Computed values

fluorinated anatase TiO2(101), with 5.2 terminal F and 5.2 bridging F per nm², surface Ti atom (bonded to 2 F and 4 O, and to N of the adsorbate; 1.3 Å below the adsorbate-free surface's top heavy atom) beside intact adsorbed pyridine, coverage 0.86 per nm²; PBEsol ΔSCF on r2SCAN+rVV10 geometries (remark: its lab check passed, but had no case like this; its calibration, in a metal, may not carry over; less sure, as electrons probably drifted into a level that the hole pulls down; less sure for a transition metal in a compound); core-level Ti 2p3/2 binding energy (from the vacuum level of the adsorbate-free surface, calibrated to one measured line) 465.13 eV
pristine TiN (100) facet, Ti atom (in Cl3Ti; bonded to 3 Cl, and to N and Ti of the surface) of the adsorbed product of the step TiCl4 → TiCl3* + Cl*, θ = 0.86 nm⁻²; PBEsol ΔSCF on r2SCAN+rVV10 geometries (remark: its lab check passed, but had no case like this; not fully relaxed in its magnetic state; its calibration, in a metal, may not carry over; the product may have lower forms; less sure for a transition metal in a compound); core-level Ti 2p3/2 binding energy (from the Fermi level, calibrated to one measured line) 454.24 eV